Calculated properties

formula; space group; case; functional; remark; result; observed
ScS; -; (001) film, ~8 Å thick, outermost Sc replaced by In; DFT (LDA); -; WF 4.48 eV; -
rhombohedral PdNi; R-3m; (10-10) slab, 5.4 Å thick film; DFT-PBEsol; -; "⟨dNN⟩ 2.478 Å; z_max − z_min of the slab's atomic positions 4.614 Å; minimum atomic pair distance r_min 2.392 Å"; -
cubic CdTe; -; (110) slab, 9.2 Å thick film; DFT-PBE; doubtful: it includes the strain energy of another functional's geometry; surface energy 0.26 J m⁻²; -
orthorhombic VTi3Si4; Pmmm; zirconium substitutional on titanium (Zr_Ti) (site 3 of 3), 1 in every 12 substituted; DFT-PBEsol; -; "a-axis length 3.538 Å; cell length b 4.200 Å; c lattice constant 7.517 Å; average distance from the impurity site to the 12 nearest atoms 2.802 Å; lattice volume change on a per-atom basis 1.545 %"; -
NbMo3C2N2; P3m1; P substituting for C (next to 6 Mo), 1 in 8; DFT (LDA); -; electronic DOS in a window of about ±0.4 eV centered on the Fermi energy 0.306 states/eV per atom; -
PdCdHgAl; Pm; -; DFT-PBE; doubtful: it includes the strain energy of another functional's geometry; E_form -0.20 eV/atom; -
zinc-blende InSb; F-43m; (110) slab, 14.1 Å thick film; AM05; -; electron affinity 4.09 eV; electron affinity = 4.59 eV (single crystal, (110) face, photoelectric threshold minus gap)
rhombohedral Ga2CS; R3m; (11-20) slab, 8.8 Å thick film; HSE06@PBE; -; electron affinity 4.03 eV; -
HfZrSi2O8; I-4; In substituting for Si (site 1 of 2), 1 in 4; LAK; doubtful: it includes the strain energy of another functional's geometry; ΔE_sub 6.07 eV; -
SnGeS2Se2; -; sheet; DFT-HSE06; doubtful; E_vac − E_VBM 6.61 eV; -
orthorhombic LiAg2Br3; Cmmm; (100) slab, 8.4 Å thick film; DFT-HSE06; -; calculated minimum vertical band gap 3.262 eV; -
K4I3Cl; Pm-3m; -; DFT-PBEsol; -; incompressibility 13 GPa; -
orthorhombic CoMnP2; Pmn21; -; PET-OMat-S (machine-learned potential); -; softest optical mode frequency at q = 0 (negative if unstable) 163.8 cm-1; -
Au5Sn; R32; neutral Sn vacancy, 24-atom cell; DFT-PBEsol; doubtful; electronic DOS in a window of about ±0.4 eV centered on the Fermi energy 0.351 states/eV per atom; -
4H-Ge; P63/mmc; (10-10) slab, hydrogen-terminated film, 6.9 Å thick; DFT-r2SCAN; -; E_vac − E_VBM 4.63 eV; -
trigonal SnSSe; P3m1; antimony substitutional on selenium (SbSe), biaxial ε∥ = -1.2% on (0001), doping level 1/9; DFT-r2SCAN; doubtful; "total spin moment per cell 0.500 μB; maximum local spin moment 0.110 μB"; -
tetragonal KNbO3; -; chlorine substitutional on oxygen (ClO) (6-fold site), 1 in every 24 substituted; DFT-PBE; -; "a-axis length 3.951 Å; c lattice constant 4.654 Å; mean dopant–nearest-neighbour distance 2.614 Å; lattice volume change on a per-atom basis 7.873 %"; -
trigonal Al8Se5S3; P3m1; neutral vacant selenium site (VSe) (site 5 of 5), 48-atom supercell, referenced to the pure elements; PBE+D3(BJ); -; energy of formation 2.98 eV; -
orthorhombic HfTiN; Cmmm; -; DFT-PBEsol; -; E_form -1.43 eV/atom; -
monoclinic Ru5Rh; C2/m; -; DFT-PBEsol; -; minimum atomic pair distance r_min 2.610 Å; -
trigonal WMo2; P-3m1; (10-10) slab, 15.3 Å thick film; EAM (force field); -; surface energy 2.56 J m⁻²; -
Pb2STe; R-3m; Se substituting for S, 1 in 7; DFT-PBEsol; -; ΔE_sub 0.03 eV; -
orthorhombic PtNiSi2; Pmn21; (100) slab, 5.3 Å thick film; DFT-PBE; -; surface energy 1.54 J m⁻²; -
rhombohedral YAlO3; R32; calcium substitutional on yttrium (CaY), 1 in every 8 substituted; DFT-r2SCAN; -; "total spin moment per cell 0.999 μB; maximum local spin moment 0.062 μB"; -
monoclinic Ge3SSeTe; Cm; (010) slab, 4.0 Å thick film; DFT (LDA); -; electron affinity 4.15 eV; -
monoclinic In2Sc5N7; C2/m; -; DFT-PBE; -; mh* (harmonic average over directions) 0.849 m_0; -
rhombohedral In2Ga2Sb3P; R3m; -; SevenNet-l3i5 (machine-learned potential); -; "second-order elastic constant C44 15.89 GPa; highest Γ-point phonon frequency of the simulation cell 327.6 cm-1; Hill-averaged Poisson ratio 0.285; empirical Vickers hardness estimate 2.752 GPa; longitudinal sound speed in the polycrystalline material 3.410 km s⁻¹; shear sound speed (polycrystalline) 1.871 km s⁻¹"; -
SrMn2As2; P-3m1; neutral As-on-Mn antisite, under -1.6% of biaxial strain in the (0001) plane (on the ordered crystal's own axes), 30-atom cell; rSCAN; -; "electronic DOS in a window of about ±0.4 eV centered on the Fermi energy 0.159 states/eV per atom; near-EF spin polarization -31.88 %; total spin moment per cell 3.609 μB; maximum local spin moment 4.011 μB"; -
orthorhombic FeTeSe; Pmn21; -; DFT-PBE; -; "Voigt–Reuss–Hill shear modulus 80.22 GPa; polycrystalline Young's modulus (Hill) 192.1 GPa"; -
monoclinic In3Ga2As5; Cm; -; PBEsol0; -; "calculated widest DOS gap near the Fermi level EF 0.303 eV; calculated occupied-unoccupied gap 0.303 eV"; -
tetragonal SrZnNF; P4/nmm; (100) slab, 5.5 Å thick film; DFT-PBEsol; -; surface energy 0.83 J m⁻²; -
orthorhombic Ti2MoSi6; C222; (001) slab, 6.5 Å thick film; DFT-PBE; -; "⟨dNN⟩ 2.574 Å; z_max − z_min of the slab's atomic positions 4.413 Å; minimum atomic pair distance r_min 2.563 Å"; -